Computed values

formula  space group  system  method  remark  E$_{f}$ [eV]
Y$_{3}$Pt$_{2}$Ni  P2$_{1}$/m  neutral antisite Pt on the Ni sublattice, 24-atom supercell, referenced to the pure elements  r2SCAN meta-GGA  -  -1.88
Ti$_{2}$GaGe$_{3}$  Amm2  neutral Ti vacancy (site 1 of 2), 54-atom supercell, referenced to the pure elements  HSE06 hybrid DFT  doubtful: it includes the strain energy of another functional's geometry  2.97
V$_{2}$WSi$_{6}$  C222  neutral antisite vanadium on the Si sublattice (10-fold site), 36-atom supercell, referenced to the pure elements  HSE06 hybrid DFT  doubtful: it includes the strain energy of another functional's geometry  1.17
Ni$_{9}$Ga$_{2}$As  P4/mmm  neutral Ga vacancy, 48-atom supercell, referenced to the pure elements  r2SCAN meta-GGA  -  3.04